Relaxed structures from a DFT study of P on As's site at the As core of the Lomer edge dislocation in GaAs (F-43m)

They can include metastable forms and reference structures, such as a clean host or a free molecule. Learned potentials proposed many of the starting structures, and made any amorphous part.

The defect in the dipole's cell (As279Ga280P, charge -2), relaxed in r2SCAN:
560
Lattice="19.9079 -20.1493 -2.0116 19.9108 20.1493 1.9971 0 0 16.0337" pbc="T T T"
Ga 19.93 -17.999 -0.009
As 22.032 -16.566 -0.01
As 18.068 -16.487 -0.006
Ga 24.434 -12.289 -0.011
Ga 20.45 -12.24 -0.007
Ga 16.547 -12.145 -0.007
Ga 12.629 -11.985 -0.005
As 26.51 -10.896 -0.012
As 18.533 -10.754 -0.008
As 22.462 -10.807 -0.008
As 10.615 -10.676 -0.004
As 14.637 -10.682 -0.006
Ga 8.632 -6.677 -0.003
Ga 12.599 -6.675 -0.005
Ga 16.502 -6.563 -0.006
Ga 20.376 -6.474 -0.008
Ga 24.394 -6.466 -0.01
Ga 28.487 -6.395 -0.011
Ga 32.563 -6.395 -0.012
As 10.615 -5.364 -0.004
As 6.726 -5.225 -0.003
As 14.505 -5.225 -0.005
As 18.36 -5.037 -0.007
As 22.327 -5.027 -0.009
As 26.371 -4.979 -0.008
As 34.678 -4.977 -0.015
As 30.525 -4.878 -0.011
Ga 9.398 -1.239 -0.004
Ga 11.833 -1.239 -0.004
Ga 5.55 -0.821 -0.002
Ga 15.681 -0.821 -0.006
Ga 1.534 -0.737 0
Ga 19.697 -0.739 -0.008
Ga 23.74 -0.697 -0.006
Ga 37.309 -0.684 -0.009
Ga 27.802 -0.625 -0.01
Ga 33.257 -0.621 -0.009
As 19.549 -19.399 1.995
Ga 18.304 -15.081 1.997
Ga 22.257 -15.143 1.993
As 20.338 -13.66 1.997
As 24.345 -13.743 1.993
As 16.462 -13.533 1.987
Ga 18.534 -9.361 1.997
Ga 22.466 -9.361 1.996
Ga 26.506 -9.406 1.992
Ga 10.616 -9.335 2
Ga 14.627 -9.335 1.997
As 8.606 -8.019 2.001
As 12.624 -8.018 1.999
As 16.579 -7.934 1.998
As 20.475 -7.9 1.996
As 24.474 -7.929 1.995
As 28.507 -7.893 1.993
Ga 10.615 -4.031 2
Ga 6.843 -3.863 2.001
Ga 14.389 -3.863 1.999
Ga 18.167 -3.623 1.997
Ga 22.14 -3.594 1.995
Ga 26.238 -3.518 1.996
Ga 34.811 -3.516 1.99
Ga 30.526 -3.373 1.993
As 8.791 -2.514 2
As 12.44 -2.515 2
As 5.118 -2.215 2.002
As 16.113 -2.215 1.998
As 20.053 -2.145 1.996
As 24.067 -2.119 1.998
As 36.982 -2.115 1.988
As 28.225 -2.013 1.993
As 32.826 -2.01 1.993
Ga 8.181 1.908 2.001
Ga 13.049 1.908 1.999
Ga 4.046 2.1 2.003
Ga 17.18 2.1 1.997
Ga 21.197 2.148 1.998
Ga 25.114 2.215 1.995
Ga 35.895 2.264 1.991
Ga 28.803 2.672 1.997
Ga 32.299 2.708 1.989
As 10.615 3.101 2
As 6.237 3.465 2.002
As 14.991 3.466 1.998
As 19.099 3.583 1.999
As 23.059 3.657 1.995
As 26.776 3.928 1.995
P 34.27 3.919 1.99
As 30.536 4.275 1.993
Ga 8.602 7.712 2
Ga 12.632 7.713 2
Ga 16.707 7.86 2
Ga 20.69 7.91 1.996
Ga 24.593 8.007 1.996
Ga 28.51 8.167 1.994
As 10.616 9.234 2
As 14.631 9.253 2.001
As 18.678 9.344 1.997
As 22.606 9.398 1.996
As 26.502 9.47 1.995
Ga 24.639 13.587 1.995
Ga 16.747 13.685 1.999
Ga 20.763 13.678 1.997
As 18.813 15.126 1.998
As 22.781 15.113 1.996
Ga 34.369 5.258 3.935
Ga 19.947 -17.999 4
As 22.044 -16.565 3.998
As 18.085 -16.491 4.001
Ga 24.434 -12.289 3.997
Ga 16.538 -12.154 3.993
Ga 20.449 -12.241 4.001
Ga 12.639 -11.996 3.996
As 26.51 -10.897 3.996
As 18.527 -10.761 3.997
As 22.461 -10.807 4
As 10.621 -10.685 4
As 14.637 -10.681 4.001
Ga 8.632 -6.677 4.005
Ga 12.599 -6.676 4.003
Ga 16.501 -6.564 4.002
Ga 20.377 -6.474 4
Ga 24.394 -6.466 3.999
Ga 28.487 -6.395 3.997
Ga 32.563 -6.395 3.996
As 10.615 -5.364 4.004
As 6.726 -5.225 4.005
As 14.505 -5.225 4.003
As 18.359 -5.038 4.002
As 22.327 -5.027 3.999
As 26.371 -4.979 4.001
As 34.678 -4.977 3.993
As 30.525 -4.878 3.997
Ga 9.398 -1.239 4.004
Ga 11.833 -1.239 4.005
Ga 5.55 -0.822 4.006
Ga 15.681 -0.822 4.003
Ga 1.534 -0.737 4.007
Ga 19.697 -0.739 4.001
Ga 23.74 -0.697 4.002
Ga 37.309 -0.684 3.986
Ga 27.802 -0.625 3.997
Ga 33.256 -0.621 3.995
As 7.749 0.527 4.005
As 13.482 0.527 4.003
As 3.676 0.696 4.008
As 17.555 0.697 4.001
As 21.591 0.747 4.002
As 25.615 0.839 3.999
As 35.434 0.854 3.988
As 29.294 1.335 3.997
As 31.786 1.349 3.985
Ga 10.616 4.628 4.004
Ga 6.403 4.908 4.005
Ga 14.828 4.909 4.003
Ga 18.883 5.007 4.003
Ga 22.835 5.066 3.999
Ga 26.678 5.299 3.999
Ga 30.525 5.572 3.998
As 8.583 6.207 4.005
As 12.649 6.207 4.004
As 16.795 6.407 4.004
As 20.802 6.49 4
As 24.663 6.631 4
As 28.514 6.833 3.998
As 32.546 6.817 3.987
Ga 10.617 10.741 4.004
Ga 14.635 10.743 4.005
Ga 18.674 10.79 4.001
Ga 22.605 10.792 4.001
Ga 26.512 10.815 3.999
As 16.666 12.222 4.002
As 24.561 12.217 3.999
As 12.634 12.256 4.004
As 20.664 12.252 4.001
Ga 22.975 16.527 4
Ga 19.001 16.559 4.002
As 21.089 18.006 4.001
As 19.551 -19.4 6.003
Ga 18.306 -15.084 6.005
Ga 22.259 -15.142 6.002
As 20.339 -13.661 6.005
As 24.347 -13.742 6.002
As 16.477 -13.52 6.004
Ga 18.531 -9.365 6.002
Ga 22.466 -9.361 6.004
Ga 26.506 -9.406 6.001
Ga 10.618 -9.34 6.005
Ga 14.628 -9.336 6.006
As 8.609 -8.022 6.008
As 12.624 -8.019 6.007
As 16.579 -7.935 6.006
As 20.473 -7.903 6.003
As 24.474 -7.929 6.003
As 28.507 -7.893 6.001
Ga 10.615 -4.031 6.009
Ga 6.843 -3.864 6.01
Ga 14.389 -3.864 6.008
Ga 18.166 -3.624 6.006
Ga 22.139 -3.594 6.004
Ga 26.237 -3.518 6.004
Ga 34.812 -3.514 5.996
Ga 30.525 -3.372 6.001
As 8.791 -2.514 6.008
As 12.44 -2.516 6.009
As 5.118 -2.215 6.011
As 16.113 -2.215 6.007
As 20.053 -2.145 6.005
As 24.066 -2.119 6.007
As 36.981 -2.108 5.991
As 28.223 -2.012 6.002
As 32.825 -2.008 5.999
Ga 8.184 1.908 6.01
Ga 13.049 1.909 6.008
Ga 4.054 2.1 6.012
Ga 17.179 2.1 6.005
Ga 21.194 2.148 6.006
Ga 25.108 2.214 6.003
Ga 35.942 2.215 6
Ga 28.794 2.669 6.002
Ga 32.264 2.67 6
As 10.616 3.102 6.008
As 6.242 3.466 6.01
As 14.991 3.466 6.007
As 19.098 3.584 6.008
As 23.055 3.658 6.004
As 26.769 3.927 6.003
As 34.284 3.932 5.98
As 30.527 4.27 6.001
Ga 8.601 7.712 6.008
Ga 12.632 7.713 6.008
Ga 16.707 7.86 6.008
Ga 20.69 7.91 6.004
Ga 24.594 8.007 6.004
Ga 28.51 8.166 6.002
As 10.616 9.234 6.008
As 14.631 9.253 6.009
As 18.679 9.344 6.005
As 22.607 9.398 6.005
As 26.503 9.47 6.003
Ga 24.639 13.587 6.003
Ga 16.747 13.685 6.007
Ga 20.763 13.678 6.005
As 18.813 15.126 6.006
As 22.781 15.113 6.004
Ga 19.948 -18 8.007
As 22.044 -16.565 8.006
As 18.086 -16.491 8.01
Ga 24.435 -12.289 8.006
Ga 20.451 -12.241 8.01
Ga 16.546 -12.144 8.01
Ga 12.632 -11.985 8.012
As 26.511 -10.896 8.005
As 18.533 -10.755 8.009
As 22.462 -10.807 8.009
As 10.616 -10.678 8.013
As 14.638 -10.681 8.011
Ga 8.634 -6.681 8.014
Ga 12.599 -6.677 8.012
Ga 16.502 -6.565 8.011
Ga 20.375 -6.477 8.009
Ga 24.394 -6.466 8.007
Ga 28.487 -6.395 8.006
Ga 32.563 -6.394 8.005
As 10.615 -5.365 8.013
As 6.728 -5.228 8.014
As 14.505 -5.227 8.011
As 18.359 -5.039 8.01
As 22.325 -5.029 8.008
As 26.37 -4.979 8.009
As 34.678 -4.976 8.001
As 30.525 -4.878 8.005
Ga 9.398 -1.239 8.012
Ga 11.834 -1.239 8.013
Ga 5.551 -0.822 8.014
Ga 15.681 -0.822 8.011
Ga 1.536 -0.738 8.016
Ga 19.695 -0.739 8.009
Ga 23.737 -0.697 8.01
Ga 37.314 -0.693 8
Ga 27.794 -0.628 8.006
Ga 33.255 -0.626 8.005
As 7.75 0.527 8.014
As 13.482 0.527 8.012
As 3.677 0.697 8.016
As 17.554 0.697 8.009
As 21.589 0.747 8.011
As 25.61 0.839 8.007
As 35.441 0.842 8.004
As 29.28 1.333 8.008
As 31.77 1.333 8.003
Ga 10.617 4.628 8.013
Ga 6.405 4.909 8.014
Ga 14.829 4.909 8.011
Ga 18.883 5.007 8.012
Ga 22.835 5.067 8.008
Ga 26.678 5.299 8.008
Ga 34.374 5.299 7.994
Ga 30.525 5.568 8.005
As 8.584 6.207 8.013
As 12.649 6.208 8.012
As 16.795 6.407 8.012
As 20.802 6.49 8.009
As 24.663 6.631 8.009
As 28.516 6.832 8.006
As 32.535 6.83 8.004
Ga 10.617 10.741 8.013
Ga 14.636 10.744 8.013
Ga 18.674 10.79 8.009
Ga 22.606 10.792 8.009
Ga 26.513 10.815 8.007
As 16.666 12.223 8.011
As 24.562 12.217 8.007
As 12.634 12.257 8.013
As 20.665 12.252 8.009
Ga 22.975 16.528 8.008
Ga 18.999 16.563 8.008
As 21.088 18.007 8.009
As 19.552 -19.4 10.012
Ga 18.306 -15.084 10.015
Ga 22.259 -15.142 10.011
As 20.339 -13.661 10.014
As 24.347 -13.742 10.01
As 16.476 -13.52 10.015
Ga 18.531 -9.364 10.017
Ga 22.466 -9.361 10.013
Ga 26.506 -9.406 10.009
Ga 10.618 -9.34 10.021
Ga 14.628 -9.336 10.016
As 8.608 -8.022 10.019
As 12.624 -8.019 10.017
As 16.579 -7.935 10.016
As 20.473 -7.903 10.015
As 24.474 -7.929 10.012
As 28.507 -7.892 10.01
Ga 10.615 -4.031 10.017
Ga 6.843 -3.864 10.017
Ga 14.389 -3.864 10.015
Ga 18.166 -3.624 10.014
Ga 22.138 -3.595 10.011
Ga 26.236 -3.518 10.013
Ga 34.813 -3.516 10.006
Ga 30.525 -3.373 10.01
As 8.791 -2.514 10.017
As 12.44 -2.516 10.017
As 5.119 -2.215 10.018
As 16.113 -2.215 10.015
As 20.052 -2.145 10.013
As 24.065 -2.12 10.014
As 36.984 -2.115 10.005
As 28.222 -2.013 10.01
As 32.826 -2.011 10.009
Ga 8.184 1.908 10.018
Ga 13.049 1.909 10.016
Ga 4.055 2.1 10.02
Ga 17.178 2.1 10.014
Ga 21.193 2.148 10.015
Ga 25.106 2.214 10.011
Ga 35.944 2.217 10.008
Ga 28.79 2.67 10.013
Ga 32.261 2.67 10.007
As 10.617 3.102 10.017
As 6.242 3.466 10.018
As 14.99 3.466 10.015
As 19.097 3.584 10.016
As 23.054 3.658 10.012
As 26.767 3.929 10.012
As 34.283 3.93 10.007
As 30.525 4.269 10.01
Ga 8.602 7.713 10.017
Ga 12.632 7.713 10.017
Ga 16.707 7.86 10.016
Ga 20.69 7.91 10.013
Ga 24.593 8.007 10.013
Ga 28.51 8.166 10.011
As 10.617 9.234 10.017
As 14.631 9.254 10.018
As 18.678 9.344 10.014
As 22.606 9.398 10.013
As 26.502 9.47 10.012
Ga 24.64 13.587 10.011
Ga 16.747 13.686 10.015
Ga 20.763 13.679 10.013
As 18.813 15.128 10.013
As 22.781 15.113 10.012
Ga 19.947 -17.999 12.015
As 22.044 -16.565 12.015
As 18.085 -16.491 12.019
Ga 24.434 -12.289 12.015
Ga 16.538 -12.154 12.026
Ga 20.449 -12.241 12.018
Ga 12.638 -11.996 12.027
As 26.51 -10.896 12.013
As 18.527 -10.761 12.022
As 22.461 -10.807 12.017
As 10.621 -10.685 12.025
As 14.637 -10.681 12.021
Ga 8.632 -6.677 12.022
Ga 12.599 -6.676 12.02
Ga 16.501 -6.564 12.019
Ga 20.376 -6.474 12.017
Ga 24.394 -6.466 12.016
Ga 28.488 -6.394 12.015
Ga 32.563 -6.394 12.014
As 10.615 -5.364 12.021
As 6.726 -5.225 12.022
As 14.505 -5.225 12.02
As 18.359 -5.038 12.019
As 22.327 -5.027 12.016
As 26.371 -4.979 12.018
As 34.678 -4.976 12.011
As 30.525 -4.877 12.015
Ga 9.398 -1.239 12.021
Ga 11.834 -1.24 12.021
Ga 5.551 -0.822 12.023
Ga 15.681 -0.822 12.019
Ga 1.536 -0.738 12.025
Ga 19.695 -0.739 12.017
Ga 23.737 -0.698 12.018
Ga 37.314 -0.693 12.01
Ga 27.794 -0.628 12.014
Ga 33.255 -0.626 12.014
As 7.75 0.527 12.022
As 13.482 0.527 12.02
As 3.678 0.696 12.024
As 17.554 0.697 12.018
As 21.589 0.747 12.019
As 25.61 0.839 12.015
As 35.441 0.842 12.012
As 29.28 1.333 12.018
As 31.77 1.333 12.011
Ga 10.617 4.628 12.021
Ga 6.405 4.909 12.023
Ga 14.829 4.909 12.02
Ga 18.882 5.007 12.02
Ga 22.835 5.066 12.017
Ga 26.678 5.299 12.017
Ga 34.374 5.298 12.021
Ga 30.525 5.568 12.014
As 8.584 6.207 12.022
As 12.649 6.208 12.021
As 16.795 6.407 12.021
As 20.802 6.49 12.017
As 24.663 6.631 12.017
As 28.516 6.832 12.015
As 32.536 6.83 12.014
Ga 10.617 10.742 12.021
Ga 14.636 10.744 12.022
Ga 18.674 10.791 12.018
Ga 22.605 10.793 12.017
Ga 26.513 10.815 12.016
As 16.666 12.224 12.019
As 24.561 12.218 12.016
As 12.634 12.257 12.021
As 20.664 12.254 12.018
Ga 22.975 16.528 12.017
Ga 19.002 16.559 12.019
As 21.089 18.006 12.018
As 19.549 -19.399 14.02
Ga 18.304 -15.081 14.024
Ga 22.256 -15.143 14.02
As 20.337 -13.66 14.022
As 24.344 -13.743 14.019
As 16.463 -13.533 14.032
Ga 18.533 -9.361 14.022
Ga 22.466 -9.361 14.021
Ga 26.506 -9.406 14.018
Ga 10.616 -9.335 14.025
Ga 14.627 -9.335 14.025
As 8.606 -8.019 14.026
As 12.624 -8.018 14.025
As 16.579 -7.934 14.024
As 20.474 -7.9 14.021
As 24.474 -7.929 14.02
As 28.507 -7.892 14.018
Ga 10.615 -4.031 14.025
Ga 6.843 -3.863 14.026
Ga 14.389 -3.863 14.024
Ga 18.166 -3.623 14.023
Ga 22.139 -3.594 14.02
Ga 26.237 -3.518 14.022
Ga 34.811 -3.513 14.017
Ga 30.525 -3.372 14.019
As 8.791 -2.514 14.025
As 12.44 -2.515 14.025
As 5.118 -2.215 14.027
As 16.113 -2.214 14.023
As 20.053 -2.145 14.021
As 24.066 -2.119 14.023
As 36.98 -2.108 14.019
As 28.223 -2.012 14.019
As 32.825 -2.008 14.02
Ga 8.184 1.908 14.026
Ga 13.049 1.908 14.024
Ga 4.054 2.1 14.028
Ga 17.179 2.1 14.022
Ga 21.194 2.148 14.023
Ga 25.108 2.214 14.02
Ga 35.942 2.216 14.016
Ga 28.794 2.669 14.024
Ga 32.264 2.671 14.013
As 10.616 3.102 14.025
As 6.242 3.466 14.027
As 14.991 3.466 14.024
As 19.098 3.584 14.024
As 23.055 3.657 14.021
As 26.769 3.927 14.022
As 34.285 3.932 14.035
As 30.528 4.27 14.019
Ga 8.601 7.712 14.026
Ga 12.632 7.713 14.025
Ga 16.707 7.86 14.025
Ga 20.69 7.91 14.021
Ga 24.593 8.007 14.021
Ga 28.51 8.166 14.019
As 10.616 9.234 14.025
As 14.631 9.254 14.026
As 18.678 9.344 14.022
As 22.606 9.398 14.021
As 26.503 9.47 14.02
Ga 24.639 13.588 14.02
Ga 16.747 13.686 14.024
Ga 20.762 13.68 14.023
As 18.812 15.128 14.025
As 22.781 15.114 14.021
As 7.749 0.527 16.03
As 13.482 0.527 16.029
As 3.675 0.696 16.033
As 17.555 0.697 16.026
As 21.591 0.747 16.028
As 25.615 0.839 16.024
As 35.434 0.854 16.029
As 29.294 1.335 16.029
As 31.787 1.348 16.028
Ga 10.616 4.628 16.03
Ga 6.403 4.908 16.031
Ga 14.828 4.909 16.028
Ga 18.883 5.007 16.029
Ga 22.835 5.066 16.025
Ga 26.678 5.299 16.025
Ga 30.525 5.572 16.021
As 8.582 6.207 16.03
As 12.649 6.207 16.029
As 16.795 6.407 16.029
As 20.802 6.49 16.025
As 24.663 6.631 16.026
As 28.514 6.834 16.023
As 32.545 6.817 16.031
Ga 10.617 10.741 16.03
Ga 14.635 10.744 16.03
Ga 18.674 10.79 16.026
Ga 22.605 10.792 16.026
Ga 26.513 10.816 16.024
As 16.666 12.223 16.028
As 24.561 12.217 16.024
As 12.634 12.257 16.03
As 20.664 12.252 16.026
Ga 22.975 16.528 16.025
Ga 18.999 16.563 16.03
As 21.088 18.007 16.027
Ga 34.369 5.259 16.079
